Calculated properties

| Formula | Symmetry | System | Functional | Remark | Result |
|---|---|---|---|---|---|
| Rh3Sn4 | - | (100) thin film, thickness ≈ 12 Å | rVV10 | - | work function 4.48 eV |
| 1T-NbS2 | P-3m1 | Se substituting for S, 12.5% Se | r²SCAN+D3(BJ) | - | density of states within about 0.4 eV of the Fermi level 0.518 states/eV per atom |
| CuPdSn2 | P-3m1 | - | MACE-MPA-0 (machine-learned potential) | - | shear modulus (Hill average) 22.14 GPa; Young's modulus (Hill average) 60.89 GPa; elastic constant C11 100.7 GPa; elastic constant C12 79.86 GPa; elastic constant C13 57.49 GPa; elastic constant C33 142.9 GPa |
| Al2InNP2 | I-4m2 | Li_i^{0} center, vs. pure elements, 30 atoms/cell | DFT (LDA) | doubtful: it includes the strain energy of another functional's geometry | formation energy -0.31 eV |